Calculated properties

At the r2SCAN meta-GGA level, MgCd2ZnSe4 (space group I-4) shows a net magnetization of 0.00 μ_B/atom.